Calculated properties

compound & symmetry & method & result \\
\hline
CaHfN$_{2}$ & R$\bar{3}$m & r2SCAN, quasi-harmonic to first order & mean linear thermal expansion at 300 K by r2SCAN 8.7 10⁻⁶/K; mean linear thermal expansion from 300 to 1000 K by r2SCAN 9.9 10⁻⁶/K; mean Grüneisen parameter at 300 K by r2SCAN 1.85; thermal pressure coefficient at 300 K by r2SCAN 4.64 MPa/K \\
Ag2ZnSiTe4 & I-4 & r2SCAN, quasi-harmonic to first order & mean linear thermal expansion at 300 K by r2SCAN 9.2 10⁻⁶/K; mean linear thermal expansion from 300 to 1000 K by r2SCAN 9.6 10⁻⁶/K; mean Grüneisen parameter at 300 K by r2SCAN 0.97; thermal pressure coefficient at 300 K by r2SCAN 1.28 MPa/K; thermal expansion along a at 300 K by r2SCAN 14.6 10⁻⁶/K; thermal expansion along b at 300 K by r2SCAN 14.6 10⁻⁶/K \\
Cu$_{2}$BeSnS$_{4}$ & I$\bar{4}$2m & r2SCAN, quasi-harmonic to first order & mean linear thermal expansion at 300 K by r2SCAN 9.6 10⁻⁶/K; mean linear thermal expansion from 300 to 1000 K by r2SCAN 10.9 10⁻⁶/K; mean Grüneisen parameter at 300 K by r2SCAN 1.18; thermal pressure coefficient at 300 K by r2SCAN 2.32 MPa/K \\
Ta$_{2}$Ge & Pnma & r2SCAN, quasi-harmonic to first order & mean linear thermal expansion at 300 K by r2SCAN 6.5 10⁻⁶/K; mean linear thermal expansion from 300 to 1000 K by r2SCAN 6.9 10⁻⁶/K; mean Grüneisen parameter at 300 K by r2SCAN 1.74; thermal pressure coefficient at 300 K by r2SCAN 4.05 MPa/K \\
CuAu-I-type GaSb$_{0.5}$As$_{0.5}$ & - & r2SCAN+rVV10, quasi-harmonic to first order & mean linear thermal expansion at 300 K by r2SCAN 6.5 10⁻⁶/K; mean linear thermal expansion from 300 to 1000 K by r2SCAN 7.0 10⁻⁶/K; mean Grüneisen parameter at 300 K by r2SCAN 0.80; thermal pressure coefficient at 300 K by r2SCAN 1.23 MPa/K \\
SrPtSi$_{3}$ & I4mm & r2SCAN, quasi-harmonic to first order & mean linear thermal expansion at 300 K by r2SCAN 11.3 10⁻⁶/K; mean linear thermal expansion from 300 to 1000 K by r2SCAN 12.1 10⁻⁶/K; mean Grüneisen parameter at 300 K by r2SCAN 1.70; thermal pressure coefficient at 300 K by r2SCAN 3.49 MPa/K; thermal expansion along a at 300 K by r2SCAN 12.8 10⁻⁶/K; thermal expansion along b at 300 K by r2SCAN 12.8 10⁻⁶/K \\
SrNb$_{8}$O$_{14}$ & Pbam & r2SCAN, quasi-harmonic to first order & mean linear thermal expansion at 300 K by r2SCAN 6.5 10⁻⁶/K; mean linear thermal expansion from 300 to 1000 K by r2SCAN 7.6 10⁻⁶/K; mean Grüneisen parameter at 300 K by r2SCAN 1.35; thermal pressure coefficient at 300 K by r2SCAN 3.53 MPa/K \\
Zr$_{5}$Sn$_{3}$ & P6$_{3}$/mcm & r2SCAN+rVV10, quasi-harmonic to first order & mean linear thermal expansion at 300 K by r2SCAN 8.0 10⁻⁶/K; mean linear thermal expansion from 300 to 1000 K by r2SCAN 8.3 10⁻⁶/K; mean Grüneisen parameter at 300 K by r2SCAN 1.51; thermal pressure coefficient at 300 K by r2SCAN 2.68 MPa/K \\
HfIrGe & Pnma & r2SCAN, quasi-harmonic to first order & mean linear thermal expansion at 300 K by r2SCAN 9.0 10⁻⁶/K; mean linear thermal expansion from 300 to 1000 K by r2SCAN 9.3 10⁻⁶/K; mean Grüneisen parameter at 300 K by r2SCAN 2.29; thermal pressure coefficient at 300 K by r2SCAN 5.57 MPa/K \\